First-principles data

| Formula | Symmetry | Case | Functional | Work function Φ [eV] |
|---|---|---|---|---|
| HfGe2 | Pmmn | (112)-oriented surface | DFT-r2SCAN | 4.27 |
| Ti2ReAl | Fm-3m | (331)-oriented surface | DFT-PBEsol | 4.25 |
| Fe8Ga | R-3 | (01-12)-oriented surface | DFT-r2SCAN | 4.14 |
| Ti2Al2N | P-3m1 | (01-13)-oriented surface | DFT-r2SCAN | 4.01 |
| LiIr4Bi12 | Im-3 | (110)-oriented surface | r²SCAN+rVV10 | 4.16 |
| Ta2S3 | P6_3/mmc | (0001)-oriented surface | DFT-r2SCAN | 5.49 |
| TaP | P6_3/mmc | (20-21)-oriented surface | DFT-r2SCAN | 4.24 |
| Tb5Ag2Sb | Fmmm | (351)-oriented surface | r²SCAN+rVV10 | 3.26 |